1. ZnGaF6 (space group R-3): DFT-r2SCAN shear modulus G 35.7 GPa, Young's modulus of elasticity 82.0 GPa, Poisson's coefficient ν 0.15, ρ 4.43 g/cm³, incompressibility K 34.6 GPa, A^U 2.4
2. Pd2IrTe2 (space group Ibam): DFT-r2SCAN E_form -0.26 eV per atom
3. NaAlO2 (space group P41212): DFT-r2SCAN Bader partial charge averaged over Na sites 0.87 e, Bader partial charge averaged over Al sites 2.56 e, Bader partial charge averaged over O sites -1.72 e
4. EuYbInS4 (space group Pnma): r2SCAN+rVV10 Bader partial charge averaged over Eu sites 1.73 e, Bader partial charge averaged over Yb sites 1.80 e, Bader partial charge averaged over In sites 1.33 e, Bader partial charge averaged over S sites -1.21 e
5. La3Pt2Sn4 (space group C2/m): DFT-r2SCAN real part of the dielectric constant at a wavelength of 633 nm 3.8, dielectric loss factor ε″ at 633 nm wavelength 16
6. YPt₈Ag₃ (space group R3m): DFT-r2SCAN unscreened Drude ħω_p 4.61 eV, minimum Drude plasma frequency over polarization directions 4.38 eV, negative of the ratio of the real to the imaginary part of the permittivity at 633 nm 0.45, solar absorptance at zero transmittance 32 %, luminous transmittance of a 10 nm thick film 25 %, spectral width of the indefinite-permittivity range 0.00 eV
7. YbAu₃ (space group Pmmn): DFT-r2SCAN ρ 16.2 g/cm³
8. Rb₅UF₉ (space group Cmc2₁): r2SCAN+U energy above the convex hull 0.0 meV/atom, ρ 4.71 g/cm³
9. Ca2LaRh (space group Cmcm): DFT-r2SCAN Im ε_inter at ħω = 3 eV 7.9, Im ε_inter at ħω = 5 eV 4.2
10. K₅Ce₂(SO₄)₆·H₂O (space group Cc): r2SCAN+U magnetization 0.021 T, spin polarization at E_F 100 %
11. TlPdAuCl6 (space group Cm): r2SCAN+rVV10 ΔE(VB1–VB2) 0.27 eV
12. V₂Fe₂Co (space group Cmc2₁): DFT-r2SCAN V/N 12.1 A^3/atom
13. CsMgSbTe₃ (space group P2₁/m): r2SCAN+rVV10 V/N 39.0 A^3/atom
14. CaCu3Fe2Sb2O12 (space group Pn-3), 121Sb Mössbauer spectrum: DFT-r2SCAN isomer shift (IS) at the Sb site relative to InSb 7.93 mm/s, quadrupole coupling eQV_zz at the Sb site 0.57 mm/s, Sb-site V_zz -1.30 ×10²¹ V/m², electric field gradient asymmetry η at the antimony nucleus 0.00
15. Li5Hf2F13 (space group C2/m): DFT-r2SCAN Li–F nearest-neighbor distance 1.93 angstrom, Hf–F nearest-neighbor distance 2.03 angstrom
16. Y₂RhCuGa₄ (space group Amm2): DFT-r2SCAN Rh-site V_zz 4.25 ×10²¹ V/m², electric field gradient asymmetry η at the rhodium nucleus 0.82, Cu-site V_zz 2.58 ×10²¹ V/m², electric field gradient asymmetry η at the copper nucleus 0.20, absolute value of eQV_zz/h at the copper nucleus 13.7 MHz, highest-frequency Cu NQR line 6.91 MHz